monoclinic Ga2O3, substitutional Rh on the Ga site, 6-coordinate Ga site, mean Ga–O bond length 2.00 Å, spin-only moments 1 μB (charge +1) and 0 μB (charge 0) / r2SCAN meta-GGA (remark: such values missed their lab check) / E_rel (q = +1, from the q = 0 geometry) 0.66 eV / electron–phonon coupling strength (Huang–Rhys factor) in charge state +1, from the geometry of charge state 0 11 / effective phonon frequency ħΩ for charge state +1 in the +1/0 configuration coordinate diagram 49 meV / E_rel (q = 0, from the q = +1 geometry) 0.69 eV / electron–phonon coupling strength (Huang–Rhys factor) in charge state 0, from the geometry of charge state +1 12 / effective phonon frequency ħΩ for charge state 0 in the +1/0 configuration coordinate diagram 50 meV
diamond cubic Si (Fd-3m), Bi on Si's site next to interstitial Si, net spin 0 μB at charge +1 and 1 μB at charge 0, in a metastable form at charge +1 / HISS (remark: it has rearranged away from the named sites; such values missed their lab check) / E_rel (q = +1, from the q = 0 geometry) 0.04 eV / electron–phonon coupling strength (Huang–Rhys factor) in charge state +1, from the geometry of charge state 0 3.3 / effective phonon frequency ħΩ for charge state +1 in the +1/0 configuration coordinate diagram 12 meV / E_rel (q = 0, from the q = +1 geometry) 0.04 eV / electron–phonon coupling strength (Huang–Rhys factor) in charge state 0, from the geometry of charge state +1 3.4 / effective phonon frequency ħΩ for charge state 0 in the +1/0 configuration coordinate diagram 13 meV
alpha-Al2O3, substitutional Ta on the Al site, spin-polarized, total moment 1 μB at charge state -3 and 0 μB at charge state -4, not the lowest-energy structure but a metastable one at charge state -3 / r2SCAN meta-GGA (remark: one charge is never the lowest (negative U); an unsure charge correction; such values missed their lab check) / E_rel (q = -3, from the q = -4 geometry) 1.16 eV / electron–phonon coupling strength (Huang–Rhys factor) in charge state -3, from the geometry of charge state -4 23 / effective phonon frequency ħΩ for charge state -3 in the -3/-4 configuration coordinate diagram 39 meV / E_rel (q = -4, from the q = -3 geometry) 1.17 eV / electron–phonon coupling strength (Huang–Rhys factor) in charge state -4, from the geometry of charge state -3 24 / effective phonon frequency ħΩ for charge state -4 in the -3/-4 configuration coordinate diagram 39 meV
bixbyite In2O3, pair made of the H interstitial and substitutional N on the O site, spin-polarized, total moment 0 μB at charge state +2 and 1 μB at charge state +1, not the lowest-energy structure but a metastable one at charge state +2 / HSE06 hybrid DFT (remark: one charge is never the lowest (negative U); a lower electronic state was found; such values missed their lab check) / E_rel (q = +2, from the q = +1 geometry) 2.06 eV
4H-SiC, pair made of the H interstitial and substitutional As on the Si site, Si k-site, spin moment 0 μB at q = +2, 1 μB at q = +1, not the ground-state structure at q = +2 but a metastable one / DD-r²SCAN (remark: one charge is never the lowest (negative U); the pair isn't bound at some charges; such values missed their lab check) / E_rel (q = +2, from the q = +1 geometry) 1.40 eV
monoclinic HfO2, pair made of the H interstitial and substitutional Sn on the Hf site, spin-polarized, total moment 1 μB at charge state 0 and 0 μB at charge state -1, not the lowest-energy structure but a metastable one at charge state -1 / r2SCAN meta-GGA (remark: one charge is never the lowest (negative U); such values missed their lab check) / E_rel (q = 0, from the q = -1 geometry) 1.11 eV / electron–phonon coupling strength (Huang–Rhys factor) in charge state 0, from the geometry of charge state -1 22 / effective phonon frequency ħΩ for charge state 0 in the 0/-1 configuration coordinate diagram 44 meV / E_rel (q = -1, from the q = 0 geometry) 1.01 eV / electron–phonon coupling strength (Huang–Rhys factor) in charge state -1, from the geometry of charge state 0 21 / effective phonon frequency ħΩ for charge state -1 in the 0/-1 configuration coordinate diagram 42 meV
alpha-quartz SiO2, B interstitial, spin-polarized, total moment 1 μB at charge state +2 and 0 μB at charge state +1, not the lowest-energy structure but a metastable one at charge state +2 / HISS (remark: one charge is never the lowest (negative U); such values missed their lab check) / E_rel (q = +2, from the q = +1 geometry) 2.03 eV / electron–phonon coupling strength (Huang–Rhys factor) in charge state +2, from the geometry of charge state +1 59 / effective phonon frequency ħΩ for charge state +2 in the +2/+1 configuration coordinate diagram 30 meV / E_rel (q = +1, from the q = +2 geometry) 2.56 eV / electron–phonon coupling strength (Huang–Rhys factor) in charge state +1, from the geometry of charge state +2 59 / effective phonon frequency ħΩ for charge state +1 in the +2/+1 configuration coordinate diagram 40 meV
C-type Y2O3, substitutional Bi on the Y site, 6-coordinate Y site, mean Y–O bond length 2.28 Å, spin-only moments 0 μB (charge -2) and 1 μB (charge -3), charge -3 in a higher-lying local minimum / DD-r²SCAN (remark: one charge is never the lowest (negative U); from an extrapolated curve; such values missed their lab check) / E_rel (q = -3, from the q = -2 geometry) 1.40 eV / electron–phonon coupling strength (Huang–Rhys factor) in charge state -3, from the geometry of charge state -2 61
beta-Si3N4 (P63/m), pair made of the H interstitial and a N vacancy defect, 3-coordinate N site, mean N–Si bond length 1.73 Å, spin-only moments 0 μB (charge 0) and 1 μB (charge -1), charge -1 in a higher-lying local minimum / HSE06 hybrid DFT (remark: one charge is never the lowest (negative U); such values missed their lab check) / E_rel (q = 0, from the q = -1 geometry) 0.87 eV / electron–phonon coupling strength (Huang–Rhys factor) in charge state 0, from the geometry of charge state -1 17 / effective phonon frequency ħΩ for charge state 0 in the 0/-1 configuration coordinate diagram 43 meV / E_rel (q = -1, from the q = 0 geometry) 0.78 eV / electron–phonon coupling strength (Huang–Rhys factor) in charge state -1, from the geometry of charge state 0 16 / effective phonon frequency ħΩ for charge state -1 in the 0/-1 configuration coordinate diagram 41 meV
wurtzite AlN (P63mc), substitutional P on the Al site, overall spin moment 0 μB when the defect charge is 0, 1 μB when it is -1 / HSE06 hybrid DFT (remark: one charge is never the lowest (negative U); such values missed their lab check) / E_rel (q = 0, from the q = -1 geometry) 1.96 eV / electron–phonon coupling strength (Huang–Rhys factor) in charge state 0, from the geometry of charge state -1 30 / effective phonon frequency ħΩ for charge state 0 in the 0/-1 configuration coordinate diagram 62 meV / effective phonon frequency ħΩ for charge state -1 in the 0/-1 configuration coordinate diagram 37 meV / emission FWHM at 0 K for hole capture in charge state -1 0.57 eV
α-GaN, pair made of a Ga vacancy defect and substitutional In on the Ga site, overall spin moment 3 μB when the defect charge is 0, 2 μB when it is -1 / DD-r²SCAN (remark: the spin is unsure; such values missed their lab check) / E_rel (q = 0, from the q = -1 geometry) 0.56 eV / electron–phonon coupling strength (Huang–Rhys factor) in charge state 0, from the geometry of charge state -1 14 / effective phonon frequency ħΩ for charge state 0 in the 0/-1 configuration coordinate diagram 32 meV / E_rel (q = -1, from the q = 0 geometry) 0.61 eV / electron–phonon coupling strength (Huang–Rhys factor) in charge state -1, from the geometry of charge state 0 15 / effective phonon frequency ħΩ for charge state -1 in the 0/-1 configuration coordinate diagram 34 meV
anatase (TiO2), substitutional Ni on the Ti site, overall spin moment 0 μB when the defect charge is 0, 1 μB when it is -1 / DD-r²SCAN (remark: the same atoms are lower as another defect; such values missed their lab check) / E_rel (q = 0, from the q = -1 geometry) 0.92 eV / electron–phonon coupling strength (Huang–Rhys factor) in charge state 0, from the geometry of charge state -1 14 / effective phonon frequency ħΩ for charge state 0 in the 0/-1 configuration coordinate diagram 57 meV / E_rel (q = -1, from the q = 0 geometry) 0.98 eV / electron–phonon coupling strength (Huang–Rhys factor) in charge state -1, from the geometry of charge state 0 15 / effective phonon frequency ħΩ for charge state -1 in the 0/-1 configuration coordinate diagram 58 meV